Computed values

compound  symmetry  system  functional  remark  result
CsLaSTe  R3m, #160  biaxially strained by -2.4% in the (0001) plane  DFT (r2SCAN)  -  strain energy per atom 9.194 meV/atom; mean in-plane normal stress in the tension-positive convention -1.624 GPa
InGeP  P3m1, #156  +1.5% biaxial strain in (0001), no Poisson relaxation  DFT (r2SCAN)  -  strain energy per atom 5.105 meV/atom; mean in-plane normal stress in the tension-positive convention 2.256 GPa
SnPt3S3Se5  Pm, #6  biaxially strained by -1% in the (001) plane  rev-vdW-DF2  -  strain energy per atom 1.718 meV/atom; mean in-plane normal stress in the tension-positive convention -1.396 GPa
Cu2CrSe4  I-42m, #121  -1% [001] uniaxial strain  rev-vdW-DF2  -  strain energy per atom 0.270 meV/atom; uniaxial tensile stress (negative in compression) -0.310 GPa
MgAgAs-type ErNiSb  -  +2% biaxial strain in (110), no Poisson relaxation  MACE-MPA-0 (machine-learned potential)  -  strain energy per atom 11.57 meV/atom; mean in-plane normal stress in the tension-positive convention 4.181 GPa
Mo3Cr2  P4/mmm, #123  +1.2% [001] uniaxial strain  PET-OMat-S (machine-learned potential)  -  strain energy per atom 2.166 meV/atom; uniaxial tensile stress (negative in compression) 4.042 GPa
ferroelectric orthorhombic hafnium oxide  -  under uniaxial strain of -2.25% in the [001] direction, other dimensions fixed  hybrid DFT (HSE06)  doubtful: two programs disagree under PBEsol  strain energy per atom 7.288 meV/atom
TaMnNi5Rh  Pmmm, #47  +0.8% [010] uniaxial strain  PET-OMat-S (machine-learned potential)  -  strain energy per atom 0.627 meV/atom; uniaxial tensile stress (negative in compression) 1.996 GPa
ordered In0.5Ga0.5As  P3m1, #156  biaxially strained by +2.4% in the (10-10) plane  GFN1-xTB (tight binding)  -  strain energy per atom 9.108 meV/atom; mean in-plane normal stress in the tension-positive convention 2.381 GPa
Si2GeSn  Pmm2  +3% biaxial strain in the (001) plane  DFT-LDA  -  strain energy per atom 15.22 meV/atom; mean in-plane normal stress in the tension-positive convention 3.324 GPa
α-vanadium pentoxide  -  +4.5% [001]/[010] shear strain  CHGNet 0.3.0+D3(BJ) (machine-learned potential)  -  strain energy per atom 2.149 meV/atom; stress in shear 1.214 GPa
selenium dioxide (SeO2)  P42/mbc, #135  under uniaxial strain of -3.6% in the [100] direction, other dimensions fixed  PET-OMat-S+D3(BJ) (machine-learned potential)  -  strain energy per atom 1.926 meV/atom; uniaxial tensile stress (negative in compression) -1.219 GPa
Ga2Al2NP3  Cm, #8  biaxially strained by +1% in the (100) plane  GFN1-xTB (tight binding)  -  strain energy per atom 1.937 meV/atom; mean in-plane normal stress in the tension-positive convention 1.564 GPa
KNaBeGeCl6  R3  -1% biaxial strain in the (0001) plane  DFT (r2SCAN)  -  strain energy per atom 0.384 meV/atom; mean in-plane normal stress in the tension-positive convention -0.189 GPa
IrAuS4  P2/m, #10  biaxially strained by +2.25% in the (001) plane  DFT (r2SCAN)  -  strain energy per atom 11.81 meV/atom; mean in-plane normal stress in the tension-positive convention 4.276 GPa
ordered W1.5Mo0.5Si  Fmm2, #42  -2% [100] uniaxial strain  CHGNet 0.3.0 (machine-learned potential)  -  strain energy per atom 2.007 meV/atom; uniaxial tensile stress (negative in compression) -2.022 GPa
Cd2Zn5Te7  R3m, #160  biaxially strained by +1% in the (0001) plane  PET-OMAD-S (machine-learned potential)  -  strain energy per atom 1.663 meV/atom; mean in-plane normal stress in the tension-positive convention 0.867 GPa
Sn4Si3  R3m, #160  biaxially strained by +1% in the (0001) plane  PET-OMat-S (machine-learned potential)  -  strain energy per atom 1.696 meV/atom; mean in-plane normal stress in the tension-positive convention 0.943 GPa
MgLu3Rh3Cu2  Amm2, #38  +1.6% biaxial strain in (001), no Poisson relaxation  PET-OMat-S (machine-learned potential)  -  strain energy per atom 6.293 meV/atom; mean in-plane normal stress in the tension-positive convention 3.329 GPa
CoNi2  C2/m, #12  -1% [010] uniaxial strain  PET-OMat-S (machine-learned potential)  -  strain energy per atom 0.511 meV/atom; uniaxial tensile stress (negative in compression) -1.536 GPa
W2Co3Ag3  Amm2, #38  +0.75% [100]/[001] shear strain  PET-OMat-S (machine-learned potential)  -  strain energy per atom 0.125 meV/atom; stress in shear 0.345 GPa
PtAg3  Pm-3m  +2.4% shear strain between [001] and [110]  MACE-MPA-0 (machine-learned potential)  -  strain energy per atom 1.714 meV/atom; stress in shear 1.328 GPa
Gd2Mn2O7  C2/m  -3.6% uniaxial strain along [100], other dimensions held  PET-OMat-S (machine-learned potential)  -  strain energy per atom 12.42 meV/atom; uniaxial tensile stress (negative in compression) -7.434 GPa
Ge6Se5Te  C2/m, #12  -0.5% [010] uniaxial strain  DFT (PBEsol)  -  strain energy per atom 0.183 meV/atom; uniaxial tensile stress (negative in compression) -0.440 GPa
SnPtO4  Cmmm  -1.5% biaxial strain in the (100) plane  mBEEF  -  strain energy per atom 11.68 meV/atom; mean in-plane normal stress in the tension-positive convention -9.903 GPa
ordered In0.75Ga0.25As0.5Sb0.5  Amm2, #38  biaxially strained by -2% in the (010) plane  N12  -  strain energy per atom 7.700 meV/atom; mean in-plane normal stress in the tension-positive convention -2.032 GPa
LaGa2  P6/mmm  +2% uniaxial strain along [1-100]  PET-OMat-S (machine-learned potential)  -  strain energy per atom 3.461 meV/atom; uniaxial tensile stress (negative in compression) 2.298 GPa
Pb7SnS6Se2  C2/m  -0.5% biaxial strain in the (100) plane  DFT (PBEsol)  -  strain energy per atom 0.286 meV/atom; mean in-plane normal stress in the tension-positive convention -0.313 GPa
monoclinic copper germanium sulfide  -  +1.12% [001]/[010] shear strain  DFT (r2SCAN)  -  strain energy per atom 0.284 meV/atom; stress in shear 0.439 GPa
Ti4MoCu3  P4/mmm  -1.6% uniaxial strain along [100]  EAM (force field)  -  strain energy per atom 0.821 meV/atom; uniaxial tensile stress (negative in compression) -1.086 GPa
Ga6NP5  P3m1, #156  biaxially strained by -0.5% in the (0001) plane  GFN1-xTB (tight binding)  -  strain energy per atom 0.515 meV/atom; mean in-plane normal stress in the tension-positive convention -0.793 GPa
InGa6P7  I-4m2  +2% biaxial strain in the (110) plane, other dimensions held  PET-OMat-S (machine-learned potential)  -  strain energy per atom 8.566 meV/atom; mean in-plane normal stress in the tension-positive convention 3.040 GPa